According to DFT-LDA, AuCu3Hg4 (space group P4/mmm, tetragonal) (remark: doubtful: it includes the strain energy of another functional's geometry) has a heat of formation of 0.13 eV/atom. According to rVV10, F6Ge4S (space group R3, rhombohedral) (at 6 GPa) (remark: doubtful: it relaxed to a cell whose proportions differ from the given one's by over 8%) has a calculated VBM–CBM gap of 2.58 eV.